We ran DFT-HSE06 on the (101) surface of SrGa6 (space group P4/nbm) (11.9 Å film) and found that its theoretical band gap is 0.00 eV.